Computed values

YLuV2O8 (I-4m2, tetragonal) by HSE06 hybrid DFT (remark: doubtful: it includes the strain energy of another functional's geometry) -> energy of mixing from LuVO4 and YVO4 in the I41/amd structure 0.713 meV/atom